DFT results

| compound | space group | case | functional | remark | surface energy σ [J/m²] | measured |
|---|---|---|---|---|---|---|
| V2Rh5Si | Pbam | (010) surface | r²SCAN | - | 2.4 | - |
| Ba2Ru2O7 | Fd-3m | (331) surface | r²SCAN | - | 0.4 | - |
| Mg6MnO8 | Fm-3m | (211) surface | r²SCAN | - | 2.3 | - |
| cubic BAs | F-43m | (311) surface | r²SCAN | may be polar | 1.9 | - |
| Bi2InSe4I | Cmcm, No. 63 | (010) facet | r2SCAN+rVV10 | - | 0.3 | - |
| Ti3SbN | Imma, No. 74 | (101) facet | r²SCAN | - | 1.4 | - |
| Ca2AlVO5 | Ima2, No. 46 | (301) facet | r²SCAN | - | 1.5 | - |
| realgar (arsenic monosulfide) | P2_1/c, No. 14 | (001) facet | r2SCAN+rVV10 | perhaps lowered by a distortion | 0.2 | - |
| Zn3MnS4 | P3m1, No. 156 | (10-10) facet | r2SCAN+rVV10 | - | 0.7 | - |
| SnS2 | Fd-3m | (210) surface | r²SCAN | - | 0.4 | - |
| OsAl2 | I4/mmm, No. 139 | (001) facet | r²SCAN | - | 2.1 | - |
| Fe3Rh | P4/mmm, No. 123 | (210) facet | r²SCAN | - | 2.6 | - |
| Ta5Ga3 | I4/mcm, No. 140 | (310) facet | r²SCAN | - | 2.5 | - |
| GeSi7 | P-43m | (211) surface | r²SCAN | - | 1.5 | - |
| ZrCuGa | P63/mmc | (11-24) surface | r²SCAN | - | 1.7 | - |
| LiMnO4·3H2O | P6_3mc, No. 186 | (10-11) facet, no spin | r²SCAN | may be polar | 0.3 | - |
| SiI2Br | Pnma, No. 62 | (101) facet | r2SCAN+rVV10 | - | 0.1 | - |
| double perovskite Ba2ScNbO6 | Fm-3m, No. 225 | (100) facet | r²SCAN | - | 1.2 | - |
| LiAg2F4 | Fddd, No. 70 | (010) facet | r²SCAN | - | 0.4 | - |
| La2Co2O3Se2 | I4/mmm, No. 139 | (001) facet | r²SCAN | may be polar | 1.6 | - |
| HfZn2Sn | P4/mmm, No. 123 | (110) facet | r²SCAN | - | 1.1 | - |
| K2LiInF6 | Fm-3m, No. 225 | (210) facet | r²SCAN | - | 0.5 | - |
| Sc2FeSi2 | C2/m, No. 12 | (20-1) facet | r²SCAN | - | 1.3 | - |
| spinel cadmium thiochromite | Fd-3m, No. 227 | (111) facet | r²SCAN | - | 1.0 | - |
| HfMoP | P-62m, No. 189 | (21-31) facet | r²SCAN | - | 2.5 | - |
| AgAsO2 | C2, No. 5 | (100) facet | r²SCAN | - | 0.4 | - |
| HfTaB2 | Amm2, No. 38 | (015) facet | r²SCAN | - | 3.1 | - |
| Ba4GdCu3O9 | Pm-3n | (110) surface | r²SCAN | - | 1.2 | - |
| Ti6PtGa | Pm-3, No. 200 | (110) facet | r²SCAN | - | 2.1 | - |
| antiperovskite rubidium auride oxide | - | (100) facet | r²SCAN | - | 0.2 | - |
| ZnSnF6 | R-3 | (01-12) surface | r2SCAN+rVV10 | - | 0.5 | - |
| α-Si3N4 | P31c | (3-1-21) surface | r2SCAN+rVV10 | may be polar | 3.2 | Si3N4 (phase not stated): mean surface energy = 1.8 J/m² (clean powder) |